Calculated properties

Calculations on gaseous Te(NCO)2 (name: bis(isocyanato)tellurium) with binary-encounter-Bethe (BEB) theory on G0W0 levels//ωB97X-D3(BJ) (remark: not checked against measurements) yield a total electron impact ionisation cross-section at 10 eV of 0.273 Å², a total electron impact ionisation cross-section at 12 eV of 0.794 Å², a total electron impact ionisation cross-section at 15 eV of 2.10 Å², a total electron impact ionisation cross-section at 20 eV of 4.75 Å², a total electron impact ionisation cross-section at 30 eV of 8.93 Å² and a total electron impact ionisation cross-section at 50 eV of 12.6 Å². With binary-encounter-Bethe (BEB) theory on G0W0 levels//ωB97X-D3(BJ), we obtain for gaseous MgH2 (name: magnesium dihydride) (remark: not checked against measurements) a total electron impact ionisation cross-section at 10 eV of 0.0194 Å², a total electron impact ionisation cross-section at 12 eV of 0.590 Å², a total electron impact ionisation cross-section at 15 eV of 1.69 Å², a total electron impact ionisation cross-section at 20 eV of 2.96 Å², a total electron impact ionisation cross-section at 30 eV of 4.10 Å² and a total electron impact ionisation cross-section at 50 eV of 4.43 Å².